low-density amorphous structure of InGaZnO4 at 5.53 grams per cubic centimetre, O atom (bonded to 4 In at 2.09 to 2.21 Å), defect-free, quenched sample 7 / r2SCAN (remark: such values missed their lab check; a learned potential made the glass) / ¹⁷O quadrupolar coupling constant C_Q: -1.61 MHz / asymmetry parameter of the nuclear quadrupole interaction: 0.48
amorphous indium gallium zinc oxide with an atomic ratio of In:Ga:Zn = 2:1:1, O atom (bonded to 2 In and 1 Ga; 4.00 Å from the defect) at an O vacancy (charge 0; the missing O was bonded to 1 In, 1 Ga and 1 Zn; nearest metals Ga at 1.5 Å, In at 1.7 Å, Zn at 2.0 Å, Ga at 3.1 Å and Zn at 3.5 Å) / HSE06 on r²SCAN geometries (remark: such values missed their lab check; a learned potential made the glass) / ¹⁷O quadrupolar coupling constant C_Q: 5.41 MHz